formula; symmetry; system; method; result
alpha-Cu3V2O8; P-1, no. 2; neutral vacancy on the vanadium sublattice, V-rich regime; r2SCAN meta-GGA; formation energy E_f 11.69 eV
(100) Nb4Fe2N surface; Fd-3m, no. 227; top layer a half layer of Nb, then Nb; r2SCAN meta-GGA; surface energy σ 3.00 J/m2